formula; theory; theoretical band gap [eV]
CuAu-ordered AlGaN2; HSE06; 4.18